Calculated properties

Formula & System & Functional & Remark & Thermochemical reaction threshold ΔE(0 K) [eV] \\
\hline
gas-phase DEA reaction N2H + e⁻ → N2 + H⁻ & parent molecule: diazenyl radical & CCSD(T)//ωB97X-D3(BJ) & not checked against measurements; the neutral has a lower form & -1.12 \\
electron-impact ion-pair formation from gas-phase Te(NH2)2 yielding Te(NH2)⁺ and NH2⁻ & - & PBE0-D3(BJ)//ωB97X-D3(BJ) & not checked against measurements; a ground state's spin is unsure & 9.82 \\
gas-phase dissociative electron attachment e⁻ + HfMeF2 → HfF2 + CH3⁻ & - & CCSD(T)//ωB97X-D3(BJ) & not checked against measurements; the spin-orbit correction may lower a closed shell slightly too much & 2.76 \\
electron-impact ion-pair formation from gas-phase WF4Cl2 giving WF3Cl2⁺ and F⁻ & - & ωB97M-V//ωB97X-D3(BJ) & not checked against measurements & 9.80 \\
the gas-phase ion-pair formation e⁻ + CuCp(C2Me2) → CuCp⁻ + MeC≡CMe⁺ + e⁻ & C2Me2: 2-butyne & PBE0-D3(BJ)//ωB97X-D3(BJ) & not checked against measurements; a structure keeps a stray imaginary mode & 9.99 \\
electron-impact ion-pair formation from gas-phase RuBr4 giving RuBr3⁺ and Br⁻ & - & ωB97M-V//ωB97X-D3(BJ) & not checked against measurements; a ground state's spin is unsure & 7.95 \\
the gas-phase dissociative ionization e⁻ + GeHF2Cl → GeHF2⁺ + Cl + 2 e⁻ & - & r²SCAN-D4//ωB97X-D3(BJ) & not checked against measurements & 13.15 \\
gas-phase dissociative electron attachment e⁻ + SiF3(SMe) → SiF3 + SMe⁻ & - & B2GP-PLYP-D3(BJ)//ωB97X-D3(BJ) & not checked against measurements & 2.21 \\
gas-phase dissociative ionization e⁻ + ZnMe2(PMe3) → ZnMe(PMe3) + CH3⁺ + 2 e⁻ & - & B2GP-PLYP-D3(BJ)//ωB97X-D3(BJ) & not checked against measurements & 12.85 \\
the gas-phase dissociative ionization e⁻ + B2(OH)4 → HOB(OH)B(O)OH + H⁺ + 2 e⁻ & parent molecule: tetrahydroxydiboron & B2GP-PLYP-D3(BJ)//ωB97X-D3(BJ) & not checked against measurements & 18.15 \\
the gas-phase dissociative electron attachment e⁻ + BCl2(AsH3) → BCl(AsH3) + Cl⁻ & - & r²SCAN-D4//ωB97X-D3(BJ) & not checked against measurements; a ligand is only loosely held, with no true bond & 0.71 \\
gas-phase ion-pair formation e⁻ + YCl2(OMe) → YCl2⁺ + OCH3⁻ + e⁻ & - & PBE0-D3(BJ)//ωB97X-D3(BJ) & not checked against measurements & 10.04 \\